First-principles data

formula  symmetry  system  method  remark  result
Cd<sub>7</sub>SSe<sub>2</sub>Te<sub>4</sub>  Cm, monoclinic  Mn dopant on a Cd site (site 4 of 7), 1 in 14  r²SCAN+rVV10  -  substitution energy -0.33 eV
Fe<sub>6</sub>Co(11-20) slab  R-3, rhombohedral  15.7 Å film  r²SCAN  -  work function 4.31 eV
CoPd<sub>8</sub>  I4/mmm, tetragonal  -  r²SCAN+rVV10  -  density of states within about 0.4 eV of the Fermi level 1.038 states/eV per atom; spin polarisation near the Fermi level -30.94 %; largest spin moment on one atom 2.367 μB
VCuZn6  P4/mmm  neutral Zn-on-V antisite, 32-atom cell, from the pure elements  PBEsol  -  formation energy 0.38 eV
Fe<sub>5</sub>Co(11-20) slab  P-3m1, trigonal  4.0 Å film  r²SCAN  -  net magnetic moment 2.68 μB per atom
CrPd<sub>2</sub>Au  P4/mmm, tetragonal  Pt dopant on an Au site, 1 in 8  r²SCAN  -  substitution energy -0.08 eV
Sr<sub>2</sub>MnO<sub>3</sub>F(100) slab  P4/nmm, tetragonal  3.8 Å film  HSE12s  not the ground state  net magnetic moment 0.57 μB per atom
Ba<sub>10</sub>AsP<sub>5</sub>  Amm2, orthorhombic  -  r²SCAN  doubtful: the cell and its end members may not have kept one structure  energy of mixing from Ba5As3 and Ba5P3 in the P63/mcm structure 1.198 meV/atom
Sr2CuGa  R3m  (11-20) surface, 6.5 Å film  WC  -  work function 1.99 eV
WPt5Zn4  P4/mmm  (110) surface, 5.9 Å film  r²SCAN  -  surface energy 2.03 J/m²
La3PdSn3Ge2  P31m  neutral Sn vacancy, 27-atom cell  r²SCAN+D3(BJ)-ATM  -  density of states within about 0.4 eV of the Fermi level 0.502 states/eV per atom
BaMo3Te3  P63/m  (0001) surface, 4.6 Å film  r²SCAN  -  surface energy 0.64 J/m²
SrCa<sub>2</sub>N<sub>2</sub>(11-20) slab  P-3m1, trigonal  5.9 Å film  r²SCAN+rVV10  -  electron affinity 2.26 eV
Hf<sub>2</sub>CuGe(001) slab  P2<sub>1</sub>/m, monoclinic  14.0 Å film  PBEsol  -  work function 3.52 eV
SrIrIn<sub>2</sub>  Cmcm, orthorhombic  -  r²SCAN  -  volume 24.3 Å³ per atom
Sr2Ag4In3Al  P-4m2  neutral Ag interstitial, 30-atom cell, from the pure elements  HSE06  doubtful: it includes the strain energy of another functional's geometry  formation energy 1.01 eV
NbRhSb(110) slab  F-43m, cubic  4.3 Å film  r²SCAN  doubtful  largest spin moment on one atom 0.617 μB
K<sub>3</sub>Ta<sub>2</sub>NbO<sub>9</sub>  Cmmm, orthorhombic  neutral K vacancy (site 1 of 2), 30-atom cell  mBJ  -  calculated widest gap near the Fermi level 2.945 eV; calculated gap between filled and empty levels 0.000 eV
LaY5Ni4Au4  P1  -  HSE06  -  formation energy -0.66 eV per atom
BeZn2S3  Imm2  (010) surface, 11.0 Å film  HSE06  -  electron affinity 2.60 eV
beta-PtO<sub>2</sub>(001) slab  -  6.3 Å film  LAK  doubtful: it includes the strain energy of another functional's geometry  surface energy 2.41 J/m²
Sc<sub>8</sub>CS<sub>4</sub>  R-3m, rhombohedral  neutral S vacancy (site 2 of 2), 26-atom cell, from the pure elements  PBEsol  -  formation energy 4.72 eV
Pd<sub>2</sub>P  P31m, trigonal  neutral P vacancy (site 2 of 2), 27-atom cell  PBEsol  -  density of states within about 0.4 eV of the Fermi level 0.352 states/eV per atom
Hf<sub>3</sub>Zr<sub>2</sub>Se<sub>10</sub>  -  Sn dopant on a Zr site in a sheet, 1 in 4  r²SCAN  -  ionization potential 6.03 eV
InGaN<sub>2</sub>  R3m, rhombohedral  O dopant on a N site (next to 1 Ga and 3 In), 1 in 14  WC  doubtful: it includes the strain energy of another functional's geometry  substitution energy -1.97 eV
CrMnSb<sub>2</sub>O<sub>8</sub>(100) slab  Cmmm, orthorhombic  9.6 Å film  r²SCAN+rVV10  not the ground state  work function 5.87 eV
Mg<sub>3</sub>Ga  P-6m2, hexagonal  neutral interstitial Mg, 48-atom cell  MS0  -  density of states within about 0.4 eV of the Fermi level 0.376 states/eV per atom
Mg3Y3CuSi2  P-62m  Lu substituting for Y, 1 in 9  MACE-MPA-0 (machine-learned potential)  -  substitution energy 0.17 eV
Mo<sub>4</sub>SSe<sub>5</sub>Te<sub>2</sub>  P1, triclinic  neutral Mo vacancy (site 2 of 4), 24-atom cell, from the pure elements  LDA  doubtful: it includes the strain energy of another functional's geometry  formation energy 3.99 eV
Fe<sub>5</sub>Co<sub>3</sub>(100) slab  I4/mmm, tetragonal  4.0 Å film  PBEsol  doubtful  spin polarisation near the Fermi level -60.97 %
CuV<sub>2</sub>F<sub>12</sub>  P-1, triclinic  two-dimensional structure, 1 layer  BEEF-vdW  -  net magnetic moment 0.07 μB per atom
TiRh<sub>8</sub>(110) slab  I4/mmm, tetragonal  11.4 Å film  r²SCAN+SOC  -  work function 4.81 eV